{"formula": "gas-phase proton-transfer reaction CuCl + CH3CH2OH → Cu(CH3CH2O) + HCl", "xc": "ωB97X-D3(BJ)", "length of the reacting Cu–Cl bond in the first reactant [angstrom]": 2.08, "Mayer bond order in reactant 1 of the Cu–Cl bond involved in the reaction": 0.94, "q_Hirshfeld(Cu) in the first reactant [e]": 0.42, "internuclear distance of the reacting H–O bond in the second reactant [angstrom]": 0.96, "Mayer bond order (MBO) of the reactive H–O bond in the second reactant": 0.98}